Simulation summary

compound  system  method  remark  result
rutile TiO2 with 1 Al for Ti and 1 Ta for Ti in 8 formula units  lowest arrangement found, (110) film at 0% biaxial strain, space group Cm, the ideal rutile cell's axes a ≤ b  PBEsol  not checked against measurements; for one orientation of the dopants  cell length a 4.592 Å; cell parameter along the b axis 4.592 Å; cell parameter along the c axis 2.949 Å; volume per f.u. 31.10 Å³; max. cell-angle deviation from 90° 0.2 degrees
Zr-doped anatase TiO2 (2 Zr replacing Ti per 8 f.u.)  P-1, one SQS, σij = 0, ideal anatase frame with a ≤ b  LDA  not checked against measurements  cell length a 3.792 Å; cell parameter along the b axis 3.796 Å; cell parameter along the c axis 9.800 Å; volume per f.u. 35.27 Å³; max. cell-angle deviation from 90° 0.4 degrees
Sc-doped layered hexagonal GaN (12.5% of cation sites, layers held flat)  zero stress, one Ga42Sc6N48 special quasirandom structure (SQS)  LDA  -  a-axis lattice parameter 3.334 Å; unit-cell edge c 4.588 Å
perovskite SrTiO3 with 1 La for Sr and 1 Al for Ti in 4 formula units  lowest arrangement found, (111) film clamped to the lattice of SrRuO3, space group P1, pseudocubic axes a ≤ b ≤ c  r²SCAN+rVV10  not checked against measurements; for one orientation of the dopants  cell length a 3.879 Å; cell parameter along the b axis 3.880 Å; cell parameter along the c axis 3.898 Å; volume per f.u. 58.65 Å³; avg. ∠M–X–M (X = anion linking MX₆ octahedra) 170.9 degrees; max. cell-angle deviation from 90° 0.9 degrees
wurtzite-type GaN with antimony substituted on 4.17% of the cation sites  zero stress, one Ga46Sb2N48 special quasirandom structure (SQS)  r²SCAN+rVV10  not checked against measurements  a-axis lattice parameter 3.193 Å; unit-cell edge c 5.221 Å
Ba-substituted perovskite SrTiO3 (4 Ba on Sr sites per 8 formula units)  single SQS, fully relaxed, space group Cc, pseudocubic a ≤ b ≤ c  r²SCAN+rVV10  not checked against measurements  cell length a 3.947 Å; cell parameter along the b axis 3.947 Å; cell parameter along the c axis 3.957 Å; volume per f.u. 61.64 Å³; avg. ∠M–X–M (X = anion linking MX₆ octahedra) 174.0 degrees; max. cell-angle deviation from 90° 0.1 degrees
In-doped zinc-blende Ga0.75Sc0.25N (8.33% of cations replaced)  zero stress, one Ga32Sc12In4N48 special quasirandom structure (SQS)  LDA  not checked against measurements  a-axis lattice parameter 4.583 Å
GaN:Zn,Hf (8.33 and 8.33 cat%, respectively), layered hexagonal structure with the layers fixed flat  zero stress, one Ga40Zn4Hf4N48 special quasirandom structure (SQS)  LDA  not checked against measurements  a-axis lattice parameter 3.318 Å; unit-cell edge c 4.673 Å